Simulation summary

We ran r2SCAN meta-GGA on Ta3W3N4 in P4mm, tetragonal (+1% uniaxial deformation along [110]) and found that its volume is 11.8 Å³ per atom. When AgFeVO4 in Imma, orthorhombic is calculated with PBE+U, the volume is 12.4 Å³ per atom. We ran DFT (PBEsol) on Fe2CoMnNi4 in Pmmm, orthorhombic and found that its net magnetic moment μ is 1.63 μ_B/atom. We ran DFT (PBEsol) on LaPtSb in F-43m, cubic and found that its density is 9.787 g cm⁻³, its average nearest-neighbour interatomic distance is 2.928 Å, its length of lattice vector a is 6.763 Å and its ⟨dNN⟩ (La site, 4-fold coordination) is 2.928 Å. When Y2CoTiO6 in P4/mmm, tetragonal is calculated with DFT (PBE), the net magnetic moment μ is 0.06 μ_B/atom. We ran PET-MAD-S 1.6 (machine-learned potential) on Mg2BVO6 in R3 and found that its isotropic shear modulus μ (Hill approximation) is 74.94 GPa, its E_Hill is 189.7 GPa, its elastic tensor component C11 is 299.4 GPa, its elastic tensor component C12 is 91.68 GPa, its elastic tensor component C13 is 49.07 GPa and its elastic tensor component C33 is 249.5 GPa. When γ-cobalt(II) orthosilicate is calculated with r2SCAN meta-GGA, the DOS within ~0.4 eV of EF is 0.546 states/eV per atom, the spin polarisation of the electronic states near the Fermi level is -99.92 % and the largest atomic spin magnetic moment is 2.675 Bohr magnetons. As measured, Co2SiO4 (olivine, Pnma) has an ordered moment of 3.86 μB (single crystal, for Co, 2.5 K, Co1 site (0,0,0), total moment, single-crystal neutron diffraction). We ran MACE-MPA-0 (machine-learned potential) on Nb2RuAg in P4/mmm, tetragonal and found that its lowest zone-center optical phonon frequency (negative if imaginary) is 67.30 1/cm.